r²SCAN gives Ba2InIr2 (space group Immm) an average partial charge on barium by Bader partitioning of 1.16 e, an average partial charge on iridium by Bader partitioning of -1.22 e and an average partial charge on indium by Bader partitioning of 0.12 e. r2SCAN+rVV10 gives As2CdNa2Sr (space group Pmc21) a calculated band gap of 0.52 eV. r2SCAN+rVV10 gives C17H17N3O3 (space group P-1) a formation enthalpy of -0.16 eV atom⁻¹. r²SCAN predicts that ZrTa14Nb (space group Cmmm) has a calculated E_g^SOC of 0.00 eV. HSE06 predicts that CrF5Sr (space group P212121) has a calculated E_g (direct) of 5.83 eV. r²SCAN gives ordered Rh2As0.8P0.2 (space group R-3m) a main component V_zz of the EFG tensor at P of -1.69 ×10²¹ V/m² and an EFG asymmetry parameter η at the P site of 0.00. r²SCAN gives Na6O6Se (space group R-3) a main component V_zz of the EFG tensor at O of 16.6 ×10²¹ V/m², an EFG asymmetry parameter η at the O site of 0.08, an unsigned quadrupole coupling constant (QCC) of O of 10.2 MHz and a maximum oxygen nuclear quadrupole resonance (NQR) frequency of 3.07 MHz. HSE06 gives C10H16CaCuO10 (space group P-1) a calculated band gap of 4.18 eV. r²SCAN predicts that Ni2IrSi (space group Fmmm) (remark: metallic, and in good metals electrons carry most of the heat) has a bulk modulus divided by modulus of rigidity of 2.49, a speed of sound (longitudinal) of 5.71 km s⁻¹, a transverse speed of sound of 2.92 km s⁻¹, a mean sound velocity v_m of 3.27 km s⁻¹, a Debye temperature θ_D of 430 K and a κ_ph,min of 1.3 W m⁻¹ K⁻¹. r²SCAN gives AlTb (space group Pbcm) an ε_1 at 633 nm of -2.6 and an optical dielectric constant (imaginary part, 633 nm) of 20. r²SCAN gives Mn2Pd9Te (space group P4/mmm) (remark: metallic, and in good metals electrons carry most of the heat) a bulk modulus divided by modulus of rigidity of 3.37, a speed of sound (longitudinal) of 4.51 km s⁻¹, a transverse speed of sound of 2.08 km s⁻¹, a mean sound velocity v_m of 2.34 km s⁻¹, a Debye temperature θ_D of 280 K and a κ_ph,min of 0.78 W m⁻¹ K⁻¹. r²SCAN gives Pd9VY2 (space group P4/mmm) a shortest Pd–Pd bond length of 2.71 Å, a minimum vanadium–palladium bond distance d_min of 2.71 Å and a minimum yttrium–palladium bond distance d_min of 2.85 Å. r²SCAN predicts that B2Ba3S6 (space group C2/m) has a bandgap (r2SCAN, SOC not included) of 2.64 eV. r2SCAN+U gives Br5Ce4Re (space group C2/m) a magnetisation μ_0M of 0.16 T and a degree of spin polarisation at the Fermi energy of -2 %. r²SCAN gives Al2La2Ni15 (space group R-3m) a main component V_zz of the EFG tensor at La of 9.79 ×10²¹ V/m², an EFG asymmetry parameter η at the La site of 0.00, an unsigned quadrupole coupling constant (QCC) of La of 48.7 MHz, a maximum lanthanum nuclear quadrupole resonance (NQR) frequency of 10.4 MHz, a main component V_zz of the EFG tensor at Al of 0.97 ×10²¹ V/m² and an EFG asymmetry parameter η at the Al site of 0.00. r²SCAN predicts that Au3Sr2Zn6 (space group P-62m) has an electronic DOS at the Fermi energy of 0.39 per eV per atom.